First-principles data

formula; space group; case; functional; result
AgNbMo2Te6 (silver niobium molybdenum telluride); No. 193; -; Meep, on r²SCAN+rVV10 with the gap of HSE06; "wire-grid polarizer extinction ratio at 365 nm 32.6 dB; wire-grid polarizer transmittance at 365 nm 63 %"
Rb2Mo3O12Te; No. 146; -; r2SCAN; "volumetric mass density 4.37 g/cc; E_compound − E_competing phases 34 meV atom⁻¹; cohesive energy (E_coh) 5.03 eV per atom"
Co2Ni4KRbO12; No. 12; temperature: 300; r²SCAN+U; c-axis lattice thermal conductivity at room temperature from the Boltzmann transport equation with r2SCAN+U 5.14 W/m-K
Ta-Fe-Co compound Ta2Fe3Co; No. 194; -; r2SCAN; "volumetric mass density 12.20 g/cc; E_compound − E_competing phases 44 meV atom⁻¹; cohesive energy (E_coh) 5.87 eV per atom; total DOS at the Fermi energy 1.00 per eV per atom"
NbTiDyCaO4N2; No. 7; -; MS2; volumetric mass density 6.15 g/cc
YAlF6; Fm-3m; -; r2SCAN; magnetic moment 0.0 μ_B/atom
Mg2KCsH2F4; No. 47; -; r²SCAN+rVV10; "shear modulus 41 GPa; Young's modulus of elasticity 100 GPa"
CuAuTe (copper gold telluride); No. 62; -; r2SCAN; magnetic moment 0.0 μ_B/atom
VSnMgO3F3; No. 4; -; r2SCAN; "volumetric mass density 4.85 g/cc; E_compound − E_competing phases 25 meV atom⁻¹; cohesive energy (E_coh) 5.18 eV per atom"
Mg5CdS6 (magnesium cadmium sulfide); No. 12; wavelength: 193; HSE06 with independent particles, at long wavelengths; "static refractive index (HSE06, independent-particle approximation) 2.28; static birefringence Δn (HSE06, IPA) 0.003"
(001)-oriented Zn2I3Br3 surface; No. 5; -; r2SCAN; γ_surf 0.1 J/m2
La2Rh3PdGe4 (lanthanum rhodium palladium germanide); No. 115; (104) face; r2SCAN; γ_surf 1.1 J/m2